[r2SCAN] SnAlTi4 (C2/m): CIELAB lightness = 78, CIELAB a* = 0.00, color parameter b* = 2, CIELAB chroma C* = 2
[r2SCAN] ScHf2 (C2/c): imaginary part of the interband dielectric function at 0.5 eV = 48, imaginary part of the interband dielectric function at 0.75 eV = 35, imaginary part of the interband dielectric function at 1 eV = 39, imaginary part of the interband dielectric function at 1.25 eV = 28, imaginary part of the interband dielectric function at 1.5 eV = 22, imaginary part of the interband dielectric function at 2 eV = 20
[r2SCAN] Mo3Ta2 (I4/mmm): elastic stiffness constant C11 = 442 GPa, elastic stiffness constant C12 = 148 GPa, elastic stiffness constant C13 = 155 GPa, elastic stiffness constant C33 = 429 GPa, elastic stiffness constant C44 = 79.1 GPa, elastic stiffness constant C66 = 79.1 GPa
[r2SCAN+rVV10] C13H15BrNO5Re (P-1): E_above_hull = 204 meV per atom, E_coh per atom = 4.90 eV per atom, density ρ = 2.34 g/cm^3, E_form (SOC) = -0.351 eV per atom
[r2SCAN+rVV10] SrZn2Cl6 (C2/c): V/N = 26 Å^3/atom
[HSE06] KCaCl3 (potassium calcium chloride) (Cmcm): calculated E_g^dir = 6.94 eV, calculated band gap with SOC = 6.85 eV
[r2SCAN shifted to the HSE06 gap] TlI-type silver(I) chloride (Cmcm): n(0) = 2.14, electronic part of the relative permittivity (ε_el) = 4.57, RI at 589 nm = 2.21, birefringence in the long-wavelength limit = 0.095, birefringence at 589 nm = 0.107, optical absorption edge at 1 μm⁻¹ (direct transitions only) = 3.78 eV; vs experimental value: AgCl (Fm-3m): refractive index 2 (infrared); AgCl (NaCl type, Fm-3m): electronic permittivity 4.04
[r2SCAN] NiMg3Y4 (P4/mmm): bulk modulus K = 50 GPa
[r2SCAN+rVV10] Sr3Ge2As4 (P21/c): closest Ge–As contact distance = 2.41 Å, closest Sr–As contact distance = 3.10 Å
[r2SCAN+rVV10] Ga2BiAs (P-4m2): 450 nm reflectance = 40 %, 550 nm reflectance = 40 %, 633 nm reflectance = 40 %, 650 nm reflectance = 41 %
[r2SCAN] Pt4La2LiGe3 (P-4m2): DOS at E_F with SOC = 0.49 per eV per atom
[r2SCAN] Ir3Mn (Pmm2): distance between nearest iridium atoms = 2.68 Å, closest Mn–Ir contact distance = 2.68 Å
[r2SCAN] Ag5Bi (Cmmm): DOS at E_F with SOC = 0.29 per eV per atom
[r2SCAN] IrSc2Si2 (C2/m): V/N = 17 Å^3/atom
[r2SCAN] CuNiSc (Cmcm): bulk modulus K = 126 GPa
[r2SCAN] Mg5Ag4In4 (I4/m): silver 4d density of states at the Fermi energy per eV per silver atom = 0.043, indium 5s density of states at the Fermi energy per eV per indium atom = 0.14, indium 5p density of states at the Fermi energy per eV per indium atom = 0.45